With r²SCAN, we obtain for orthorhombic Y3RhPt2GaSn2 [Amm2] an elastic stiffness constant C44 of 53.8 GPa, an elastic stiffness constant C55 of 63.9 GPa and an elastic stiffness constant C66 of 62.0 GPa.